Simulation summary

As measured, unstrained MnAu2 (tetragonal, I4/mmm) has an ordered moment of 3.04 μB (for Mn, 290 K). PBEsol gives tetragonal MnAu₂ (space group I4/mmm) (+1.5% biaxial strain in the (001) plane) an electronic DOS in a window of about ±0.2 eV centered on the Fermi energy of 0.327 states/eV per atom, a mean Fermi velocity ⟨vF⟩ of 7.874 10⁵ m/s, a spin polarisation of the electronic states near the Fermi level of -2.83 %, a largest on-site spin moment of 3.722 μB, an E_strain of 2.902 meV per atom and an average in-plane stress (tensile positive) of 2.009 GPa. PBEsol predicts that tetragonal HfAgGa₂ (space group P4/mmm) (-1.5% biaxial strain in the (001) plane) has an electronic DOS in a window of about ±0.2 eV centered on the Fermi energy of 0.324 states/eV per atom and a mean Fermi velocity ⟨vF⟩ of 7.112 10⁵ m/s. PBE gives orthorhombic FeNi₂ (space group Cmmm) (+1.5% biaxial strain in the (100) plane) an electronic DOS in a window of about ±0.2 eV centered on the Fermi energy of 0.833 states/eV per atom, a spin polarisation of the electronic states near the Fermi level of -61.99 %, a largest on-site spin moment of 2.770 μB, an E_strain of 3.115 meV per atom and an average in-plane stress (tensile positive) of 3.074 GPa. r²SCAN predicts that orthorhombic TiMoN₂ (space group Pmm2) (remark: doubtful) has an electronic DOS in a window of about ±0.2 eV centered on the Fermi energy of 0.049 states/eV per atom. AM05 gives orthorhombic SrZrNi₂Ga₂ (space group Imm2) (at 0.5 GPa) an electronic DOS in a window of about ±0.2 eV centered on the Fermi energy of 0.735 states/eV per atom. r²SCAN gives ScRuGe (space group P-62m) (-1.2% biaxial strain in the (0001) plane) an electronic DOS in a window of about ±0.2 eV centered on the Fermi energy of 0.288 states/eV per atom and an average in-plane stress (tensile positive) of -3.339 GPa. PBEsol gives orthorhombic Cr₄NbN₅ (space group Immm) (on the lattice of Ti4NbN5) an electronic DOS in a window of about ±0.2 eV centered on the Fermi energy of 0.545 states/eV per atom, a spin polarisation of the electronic states near the Fermi level of 40.60 % and a largest on-site spin moment of 2.588 μB. LDA predicts that trigonal ordered Hf₁.₅Ti₁.₅C₂ (space group P3m1) (remark: doubtful) has an electronic DOS in a window of about ±0.2 eV centered on the Fermi energy of 0.264 states/eV per atom. WC gives tetragonal TiNiCuAl (space group P4mm) (-1.2% biaxial strain in the (001) plane) an electronic DOS in a window of about ±0.2 eV centered on the Fermi energy of 0.862 states/eV per atom, a mean Fermi velocity ⟨vF⟩ of 3.568 10⁵ m/s, a spin polarisation of the electronic states near the Fermi level of 6.65 % and a largest on-site spin moment of 0.301 μB. r²SCAN predicts that trigonal Ti₄V₂CN (space group P3̄m1) (on the lattice of Ti4Al2CN) has an electronic DOS in a window of about ±0.2 eV centered on the Fermi energy of 1.092 states/eV per atom. BLYP gives WCrSi4 (space group Cmmm) (-1.6% biaxial strain in the (001) plane) an electronic DOS in a window of about ±0.2 eV centered on the Fermi energy of 0.090 states/eV per atom. PBE+SOC gives IrCuAl (space group C2/m) an electronic DOS in a window of about ±0.2 eV centered on the Fermi energy of 0.519 states/eV per atom.